Computed values

BaSc4S6 in Cmcm; r2SCAN meta-GGA; interband part of Im ε(ω) at a photon energy of 0.5 eV 10; interband part of Im ε(ω) at a photon energy of 0.75 eV 11; interband part of Im ε(ω) at a photon energy of 1 eV 11; interband part of Im ε(ω) at a photon energy of 1.25 eV 3.2; interband part of Im ε(ω) at a photon energy of 1.5 eV 1.9; interband part of Im ε(ω) at a photon energy of 2 eV 1.6
CaPtGaAl2 in No. 107; r2SCAN meta-GGA; interband part of Im ε(ω) at a photon energy of 3 eV 11; interband part of Im ε(ω) at a photon energy of 5 eV 6.1
Hf2Nb2Ru in No. 139; r2SCAN meta-GGA; interband part of Im ε(ω) at a photon energy of 0.5 eV 88; interband part of Im ε(ω) at a photon energy of 0.75 eV 45; interband part of Im ε(ω) at a photon energy of 1 eV 42; interband part of Im ε(ω) at a photon energy of 1.25 eV 32; interband part of Im ε(ω) at a photon energy of 1.5 eV 22; interband part of Im ε(ω) at a photon energy of 2 eV 23
LaAlGe2 in No. 63; r2SCAN meta-GGA; interband part of Im ε(ω) at a photon energy of 3 eV 17; interband part of Im ε(ω) at a photon energy of 5 eV 7.5
Ti3Rh4Zn in No. 123; r2SCAN meta-GGA; interband part of Im ε(ω) at a photon energy of 0.5 eV 50; interband part of Im ε(ω) at a photon energy of 0.75 eV 32; interband part of Im ε(ω) at a photon energy of 1 eV 24; interband part of Im ε(ω) at a photon energy of 1.25 eV 24; interband part of Im ε(ω) at a photon energy of 1.5 eV 20; interband part of Im ε(ω) at a photon energy of 2 eV 18
La2Pd4AuSn3 in P-4m2; r2SCAN meta-GGA; interband part of Im ε(ω) at a photon energy of 0.5 eV 72; interband part of Im ε(ω) at a photon energy of 0.75 eV 44; interband part of Im ε(ω) at a photon energy of 1 eV 26; interband part of Im ε(ω) at a photon energy of 1.25 eV 19; interband part of Im ε(ω) at a photon energy of 1.5 eV 13; interband part of Im ε(ω) at a photon energy of 2 eV 13
CaSn in No. 63; r2SCAN meta-GGA; interband part of Im ε(ω) at a photon energy of 3 eV 12; interband part of Im ε(ω) at a photon energy of 5 eV 6.4
BaCuInSn2 in No. 44; r2SCAN meta-GGA; interband part of Im ε(ω) at a photon energy of 0.5 eV 70; interband part of Im ε(ω) at a photon energy of 0.75 eV 37; interband part of Im ε(ω) at a photon energy of 1 eV 19; interband part of Im ε(ω) at a photon energy of 1.25 eV 21; interband part of Im ε(ω) at a photon energy of 1.5 eV 24; interband part of Im ε(ω) at a photon energy of 2 eV 24
Sc2HfPd3Ge3 in No. 38; r2SCAN meta-GGA; interband part of Im ε(ω) at a photon energy of 3 eV 14; interband part of Im ε(ω) at a photon energy of 5 eV 9.7
V2Fe2Au in No. 127; r2SCAN meta-GGA; interband part of Im ε(ω) at a photon energy of 0.5 eV 81; interband part of Im ε(ω) at a photon energy of 0.75 eV 65; interband part of Im ε(ω) at a photon energy of 1 eV 53; interband part of Im ε(ω) at a photon energy of 1.25 eV 42; interband part of Im ε(ω) at a photon energy of 1.5 eV 31; interband part of Im ε(ω) at a photon energy of 2 eV 25
Mg3Rh2Cu in No. 65; r2SCAN meta-GGA; interband part of Im ε(ω) at a photon energy of 0.5 eV 40; interband part of Im ε(ω) at a photon energy of 0.75 eV 47; interband part of Im ε(ω) at a photon energy of 1 eV 40; interband part of Im ε(ω) at a photon energy of 1.25 eV 32; interband part of Im ε(ω) at a photon energy of 1.5 eV 24; interband part of Im ε(ω) at a photon energy of 2 eV 16
Zr2MnFe in No. 123; r2SCAN meta-GGA; interband part of Im ε(ω) at a photon energy of 0.5 eV 51; interband part of Im ε(ω) at a photon energy of 0.75 eV 31; interband part of Im ε(ω) at a photon energy of 1 eV 14; interband part of Im ε(ω) at a photon energy of 1.25 eV 14; interband part of Im ε(ω) at a photon energy of 1.5 eV 14; interband part of Im ε(ω) at a photon energy of 2 eV 12
Y2Rh6P in Fm-3m; r2SCAN meta-GGA; interband part of Im ε(ω) at a photon energy of 0.5 eV 52; interband part of Im ε(ω) at a photon energy of 0.75 eV 28; interband part of Im ε(ω) at a photon energy of 1 eV 14; interband part of Im ε(ω) at a photon energy of 1.25 eV 19; interband part of Im ε(ω) at a photon energy of 1.5 eV 26; interband part of Im ε(ω) at a photon energy of 2 eV 28
Hf2Te3Se in No. 164; r2SCAN+rVV10; interband part of Im ε(ω) at a photon energy of 3 eV 5.0; interband part of Im ε(ω) at a photon energy of 5 eV 10
Sc3Zr3NiTe2 in No. 189; r2SCAN meta-GGA; interband part of Im ε(ω) at a photon energy of 3 eV 13; interband part of Im ε(ω) at a photon energy of 5 eV 10
NdMg5Ni in No. 63; r2SCAN meta-GGA; interband part of Im ε(ω) at a photon energy of 3 eV 9.8; interband part of Im ε(ω) at a photon energy of 5 eV 2.8
Ba2IrGa7 in No. 115; r2SCAN meta-GGA; interband part of Im ε(ω) at a photon energy of 3 eV 13; interband part of Im ε(ω) at a photon energy of 5 eV 7.8
HfZrFeCu in F-43m; r2SCAN meta-GGA; interband part of Im ε(ω) at a photon energy of 3 eV 13; interband part of Im ε(ω) at a photon energy of 5 eV 10
Tb2MgPd2 in No. 127; r2SCAN meta-GGA; interband part of Im ε(ω) at a photon energy of 0.5 eV 68; interband part of Im ε(ω) at a photon energy of 0.75 eV 48; interband part of Im ε(ω) at a photon energy of 1 eV 50; interband part of Im ε(ω) at a photon energy of 1.25 eV 28; interband part of Im ε(ω) at a photon energy of 1.5 eV 21; interband part of Im ε(ω) at a photon energy of 2 eV 13
Ca3Ni4Si4 in No. 217; r2SCAN meta-GGA; interband part of Im ε(ω) at a photon energy of 3 eV 9.8; interband part of Im ε(ω) at a photon energy of 5 eV 8.0
Y3Co2Sn7 in No. 65; r2SCAN meta-GGA; interband part of Im ε(ω) at a photon energy of 0.5 eV 38; interband part of Im ε(ω) at a photon energy of 0.75 eV 28; interband part of Im ε(ω) at a photon energy of 1 eV 27; interband part of Im ε(ω) at a photon energy of 1.25 eV 26; interband part of Im ε(ω) at a photon energy of 1.5 eV 27; interband part of Im ε(ω) at a photon energy of 2 eV 25
Ti3InN in C2/m; r2SCAN meta-GGA; interband part of Im ε(ω) at a photon energy of 3 eV 12; interband part of Im ε(ω) at a photon energy of 5 eV 9.9
Sr2Pd4Zn5 in Fmmm; r2SCAN meta-GGA; interband part of Im ε(ω) at a photon energy of 0.5 eV 65; interband part of Im ε(ω) at a photon energy of 0.75 eV 40; interband part of Im ε(ω) at a photon energy of 1 eV 48; interband part of Im ε(ω) at a photon energy of 1.25 eV 31; interband part of Im ε(ω) at a photon energy of 1.5 eV 24; interband part of Im ε(ω) at a photon energy of 2 eV 11
BaAg3Ga in No. 42; r2SCAN meta-GGA; interband part of Im ε(ω) at a photon energy of 3 eV 6.6; interband part of Im ε(ω) at a photon energy of 5 eV 4.4
Sc2RuZn3 in R-3m; r2SCAN meta-GGA; interband part of Im ε(ω) at a photon energy of 3 eV 12; interband part of Im ε(ω) at a photon energy of 5 eV 6.6
La5ScAg4 in No. 123; r2SCAN meta-GGA; interband part of Im ε(ω) at a photon energy of 0.5 eV 78; interband part of Im ε(ω) at a photon energy of 0.75 eV 55; interband part of Im ε(ω) at a photon energy of 1 eV 28; interband part of Im ε(ω) at a photon energy of 1.25 eV 29; interband part of Im ε(ω) at a photon energy of 1.5 eV 18; interband part of Im ε(ω) at a photon energy of 2 eV 13
Ba2GaBiSb in No. 59; r2SCAN+rVV10; interband part of Im ε(ω) at a photon energy of 3 eV 8.8; interband part of Im ε(ω) at a photon energy of 5 eV 7.9
MgNbB4 in Immm; r2SCAN meta-GGA; interband part of Im ε(ω) at a photon energy of 3 eV 10; interband part of Im ε(ω) at a photon energy of 5 eV 9.0
Pd8AuBi2 in No. 44; r2SCAN meta-GGA; interband part of Im ε(ω) at a photon energy of 0.5 eV 113; interband part of Im ε(ω) at a photon energy of 0.75 eV 64; interband part of Im ε(ω) at a photon energy of 1 eV 42; interband part of Im ε(ω) at a photon energy of 1.25 eV 32; interband part of Im ε(ω) at a photon energy of 1.5 eV 26; interband part of Im ε(ω) at a photon energy of 2 eV 20
Sc2MnGe2 in No. 127; r2SCAN meta-GGA; interband part of Im ε(ω) at a photon energy of 0.5 eV 45; interband part of Im ε(ω) at a photon energy of 0.75 eV 31; interband part of Im ε(ω) at a photon energy of 1 eV 24; interband part of Im ε(ω) at a photon energy of 1.25 eV 23; interband part of Im ε(ω) at a photon energy of 1.5 eV 16; interband part of Im ε(ω) at a photon energy of 2 eV 12
ScZrIn2 in No. 123; r2SCAN meta-GGA; interband part of Im ε(ω) at a photon energy of 3 eV 15; interband part of Im ε(ω) at a photon energy of 5 eV 12
GdPt2Sn in No. 194; r2SCAN meta-GGA; interband part of Im ε(ω) at a photon energy of 0.5 eV 37; interband part of Im ε(ω) at a photon energy of 0.75 eV 27; interband part of Im ε(ω) at a photon energy of 1 eV 36; interband part of Im ε(ω) at a photon energy of 1.25 eV 21; interband part of Im ε(ω) at a photon energy of 1.5 eV 15; interband part of Im ε(ω) at a photon energy of 2 eV 9.5